- otherwise H-covered Si(001)-2×1, band of the rock of SiH3 bonded to Ge (2 modes per cell) at the reacting site after the step SiH3Cl(g) → SiH3* + Cl* (at the two atoms of one dimer (bare Ge and bare Ge)), 2.4 nm² cell: r²SCAN+rVV10 (remark: the product may have lower forms) harmonic band position averaged over modes with intensities as weights 516 1/cm, harmonic frequency with H replaced by D 384 1/cm
- a-SiO<sub>2</sub> surface at a coverage of 4.1 OH/nm², band of the skeletal bend at CH bonded to two C and Hf (the lower in wavenumber of 2 such; 2 modes per cell) at the reacting site before the step O-H* + O-Hf(C5H5)(NMe2)2* → (O)2Hf(C5H5)(NMe2)* + HNMe2 (earlier: HfCp(NMe2)3 binds at O-H and loses NMe2 as HNMe2), 1.5 nm² cell: rev-vdW-DF2 (remark: such values missed their lab check in r2SCAN+rVV10; one small patch, and a learned potential made the glass) harmonic band position averaged over modes with intensities as weights 607 1/cm
- β-silicon nitride (P6<sub>3</sub>/m, No. 176), H<sub>i</sub> center, charge -1, Cs symmetry, local vibrational mode: the 3rd highest of 3, a bend or wag of H across its bonds to Si and Si: r2SCAN meta-GGA harmonic frequency 1467 1/cm
- hydroxylated monoclinic HfO2(-111), with 2.3 terminal OH and 2.3 bridging OH per nm², band of the antisymmetric C-F stretch of CF bonded to C and two F (mixed with the skeletal bend at C bonded to C and three F; the lower in wavenumber of 2 such; one mode per cell) at the reacting site after the step OH* + CF3COOH → O2CCF3* + H2O, 1.3 nm² cell: r²SCAN+rVV10 (remark: such values missed their lab check in r2SCAN+rVV10; the product may have lower forms) harmonic vibrational frequency 1133 1/cm, harmonic frequency with H replaced by D 1132 1/cm
- ordered Hf<sub>0.5</sub>Zr<sub>0.5</sub>O<sub>2</sub> (Pc, No. 7), (F<sub>O</sub> + H<sub>i</sub>) complex, polar orthorhombic phase, Hf and Zr in alternate (001) planes, charge 0, at a 3-fold site of O, C1 symmetry, local vibrational mode: the highest of 3: r2SCAN meta-GGA harmonic frequency 1559 1/cm, harmonic vibrational frequency (96-site supercell, single k-point) 1557 1/cm, harmonic LVM frequency ω after D-for-H substitution at the defect 1113 1/cm
- GaN(0001), with H on three in four of the top Ga atoms, band of the Ga-H stretch of GaH bonded to three N (9 modes per cell), 1.0 nm² cell: DFT (PBEsol) (remark: the slab has an unscreened polarization field) harmonic band position averaged over modes with intensities as weights 1959 1/cm